| Formula | Symmetry | System | Functional | Total magnetic moment per atom [μB/atom] |
|---|---|---|---|---|
| tetragonal GdTe2 | P4/nmm | +2% [001] uniaxial strain | mBEEF | 2.3 |
| tetragonal Bi2GdO4Cl | P4/mmm | -3% biaxial strain parallel to (001) | LDA (VWN) | 0.9 |